Computed values

| Crystal | Space group | System | Theory | Electronic DOS in a window of about ±0.4 eV centered on the Fermi energy [states/eV per atom] |
|---|---|---|---|---|
| Hf$_3$Zr$_3$NiSb$_2$ | P31m, No. 157 | neutral vacant Zr site, 27-atom host supercell | DFT-PBEsol | 0.851 |